According to HSE06, NbMnIrAl in F-43m has a calculated smallest direct gap of 0.93 eV, a calculated electronic band gap E_g with SOC included of 0.67 eV and a calculated min. direct gap (incl. SOC) of 0.90 eV.

At the r2SCAN level, LiRuO₂ in No. 58 shows a K of 213 GPa.

At the HSE06 level, CsNa₃Li₁₂Ge₄O₁₆ in No. 87 shows a calculated smallest direct gap of 5.84 eV and a calculated electronic band gap E_g with SOC included of 5.78 eV.

According to HSE06, Bi2NiRhO6 in P21/c has a calculated smallest direct gap of 0.54 eV.

According to r2SCAN+rVV10, Cs₂TlAsBr₆ in No. 225 has an electron effective mass m* of 0.28 m_0.

At the HSE06 level, SrUS₂F in No. 129 shows a calculated band gap of 0.00 eV.

According to r2SCAN, Rb₆AmO₆ in No. 148 has an electron eff. mass (ab plane) of 22 m_0 and an electron effective mass along the c axis of 37 m_0.

According to r2SCAN+rVV10, C5H6ClN3O2 in P-1 has an incompressibility of 15 GPa.

At the r2SCAN+rVV10 level, C14H14IN3 in P-1 shows an energy separation ΔE to the next valence band of 0.00 eV.

At the r2SCAN level, SrCaGe3 in Cmcm shows a mean imaginary part of the interband dielectric function from 800 to 2500 nm of 17.

According to r2SCAN, BaAgGaF₆ in No. 149 has an electron density-of-states effective mass of 0.58 m_0, an effective density of states for electrons at T = 300 K of 1.1e+19 cm^-3, a ΔE to next CB of 3.06 eV, a m_dh* of 39 m_0, a N_V (300 K) of 6.1e+21 cm^-3 and an energy separation ΔE to the next valence band of 0.00 eV.

According to r2SCAN+U, FeTiTaO₆ in No. 102 has a largest on-site spin moment (sphere-integrated) of 4.02 μ_B and a relative energy of the lowest-lying non-altermagnetic spin structure (lowest altermagnet taken as zero) of -9.0 meV per magnetic atom.